| Compound | Symmetry | Case | Functional | Remark | Energy of substitution [eV] |
|---|---|---|---|---|---|
| Zn2Ta | #194 | Li replacing Zn (6-fold site), 1 of 24 replaced | GGA-PBEsol | - | 0.81 |
| BaNi4O8 | R-3m | B substituting for O (site 1 of 2), 1 in 16 | r2SCAN meta-GGA | doubtful: a label or description may not fit the structure that was computed | -1.15 |
| Ga2CuV | #123 | Pd replacing Cu, 1 of 8 replaced | PET-OMAD-S (machine-learned potential) | - | -0.57 |
| ZnAl2O4 spinel | Fd-3m | P substituting for O, 1 in 16 | r2SCAN meta-GGA | - | 8.93 |
| Al4Au3PdY2 | #115 | Fe replacing Pd, 1 of 4 replaced | SOGGA11 | doubtful: it includes the strain energy of another functional's geometry | 1.59 |
| Rh4Fe | #139 | Ni replacing Fe, 1 of 5 replaced | GGA-PBEsol | not the ground state | -0.02 |
| InAgSe2 | #166 | Bi replacing Se, 1 of 26 replaced | HSE06 hybrid DFT | doubtful: it includes the strain energy of another functional's geometry | 2.13 |
| InCd2AgS4 | #121 | Ti replacing In, 1 of 5 replaced | DFT-LDA | doubtful: it includes the strain energy of another functional's geometry | -1.11 |
| Sn3Ba2S8 | #12 | As replacing S (site 2 of 3), 1 of 16 replaced | MACE-MPA-0 (machine-learned potential) | - | 1.67 |
| AlGa5P4Sb2 | #25 | Te replacing Sb, 1 of 8 replaced | GGA-PBEsol | - | 0.26 |
| epsilon-InSe | #187 | Cd replacing Se (site 1 of 2), 1 of 16 replaced | optB88-vdW | doubtful: it includes the strain energy of another functional's geometry | 2.08 |
| Sc3Sb2Te | C2/m | As substituting for Sb, 1 in 10 | HSE06 hybrid DFT | - | -0.86 |